First-principles data

CHCHCHCHC* → CCHCHCHC* + H* on Al/Ru-terminated RuAl(110) by harmonic transition-state theory on RPBE//rev-vdW-DF2 -> log10 of the backward rate constant in s⁻¹ (300 °C, per site at unit coverages) 7.3
*MoCl4 + *SiCl3 → *MoCl3 + *SiCl4 on Si-terminated Mo5Si3(110) by harmonic transition-state theory on r²SCAN+rVV10//rev-vdW-DF2 (remark: the same calculation in rev-vdW-DF2 missed its lab check on barriers; close to its periodic image, so may depend on the cell's size; the barrier may be far too high, as the path may not begin at the reactant's lowest pose; the path's real top is probably higher; only an estimate, as no saddle converged) -> log10 of the backward rate constant in s⁻¹ (300 °C, per site at unit coverages) -4.6
the reaction SiFI3* → SiI3* + F* on Si-terminated hexagonal MoSi2(10-11) by harmonic transition-state theory on r²SCAN+rVV10//rev-vdW-DF2 (remark: the same calculation in rev-vdW-DF2 missed its lab check on barriers; the surface itself rearranges; an adsorbate has partly split) -> log10 of the backward rate constant in s⁻¹ (300 °C, per site at unit coverages) -6.3
reaction PtF6* + Al* → PtF5* + AlF* on the Pt(111) surface by harmonic transition-state theory on rev-vdW-DF2 (remark: this method missed its lab check on barriers; no saddle was found on the path) -> log10 of the backward rate constant in s⁻¹ (300 °C, per site at unit coverages) -14.7
reaction Ir(EtCp)(chd)* + H* → Ir(chd)* + EtCpH* on Ir(100), EtCpH: 1-ethylcyclopentadiene, chd: 1,3-cyclohexadiene by harmonic transition-state theory on rev-vdW-DF2 (remark: this method missed its lab check on barriers; only an estimate, as no saddle converged) -> log10 of the backward rate constant in s⁻¹ (300 °C, per site at unit coverages) -17.1
reaction Hf(MeCp)2(NH)* → Hf(MeCp)(NH)* + (MeCp)* on Hf/N-terminated HfN(100) by harmonic transition-state theory on r²SCAN+rVV10//rev-vdW-DF2 (remark: the same calculation in rev-vdW-DF2 missed its lab check on barriers) -> log10 of the backward rate constant in s⁻¹ (300 °C, per site at unit coverages) 8.3
ligand-dissociation step Ru(cyclo[CCHCHCHCH])(CH3)(CO)2* ⟶ Ru(CH3)(CO)2* + cyclo[CCHCHCHCH]* at the Ru(0001) surface by harmonic transition-state theory on optB88-vdW//rev-vdW-DF2 (remark: the same calculation in rev-vdW-DF2 missed its lab check on barriers; a ligand is bound by another atom than usual) -> log10 of the backward rate constant in s⁻¹ (300 °C, per site at unit coverages) 11.1
Al(CH3)Cl2(ads) → AlCl2(ads) + CH3(ads) on Co(0001) by harmonic transition-state theory on r²SCAN+rVV10//rev-vdW-DF2 (remark: the same calculation in rev-vdW-DF2 missed its lab check on barriers; the barrier may be far too high, as the path may not begin at the reactant's lowest pose; no saddle, as the path falls straight to the products) -> log10 of the backward rate constant in s⁻¹ (300 °C, per site at unit coverages) 9.7, log10 of the reaction probability per collision from the gas (300 °C) 0.0
the reaction Al(CH3CH(CH2)CH3)3Cl* → Al(CH3CH(CH2)CH3)3* + Cl* on Al/Ir-terminated IrAl(110) by harmonic transition-state theory on RPBE//rev-vdW-DF2 (remark: the saddle has no imaginary mode on a rigid slab; the barrier may be too low, as DFT didn't follow the whole path) -> log10 of the backward rate constant in s⁻¹ (300 °C, per site at unit coverages) 9.5
reaction Hf(cyclo[CCHCHCHCH])(N(CH3)2)3* → Hf(N(CH3)2)3* + cyclo[CCHCHCHCH]* on Si-terminated HfSi(210) (axes b < c < a) by harmonic transition-state theory on rev-vdW-DF2 (remark: this method missed its lab check on barriers) -> log10 of the backward rate constant in s⁻¹ (300 °C, per site at unit coverages) 0.5
reaction ZrCp2Cl2* + AlCl2* → ZrCp2Cl* + AlCl3* on Al-terminated D023-ZrAl3(110) by harmonic transition-state theory on RPBE//rev-vdW-DF2 -> log10 of the backward rate constant in s⁻¹ (300 °C, per site at unit coverages) 7.3
the reaction Co(PF2)(PF3)* → Co(PF2)* + PF3* on Al/Co-terminated CoAl(110) by harmonic transition-state theory on RPBE//rev-vdW-DF2 (remark: a ligand is bound by another atom than usual; the saddle has no imaginary mode on a rigid slab; an earlier saddle may be higher) -> log10 of the backward rate constant in s⁻¹ (300 °C, per site at unit coverages) 9.2